Ba3 Pb4 Se2 Te5 (I4/mmm, tetragonal) by HSE06 → computed band gap 1.52 eV
LiAuF2 (lithium gold fluoride) (R-3m, rhombohedral) by DD-r²SCANH with spin-orbit coupling → computed band gap 2.54 eV
HgP2N4 (I-4) by r2SCAN → computed band gap 2.61 eV
CaInAlTe4 (I-4) by HSEsol → computed band gap 2.63 eV
LaIr2P2 (lanthanum iridium phosphide) (C2, monoclinic) by PBE → computed band gap 0.00 eV
Cs2Co2O5 (Cccm) by r²SCAN+U → computed band gap 1.68 eV
SrLaMnO4 (I4mm) by r2SCAN → computed band gap 0.00 eV
RbMn2AlO6 (P1) by HSE06 → computed band gap 4.18 eV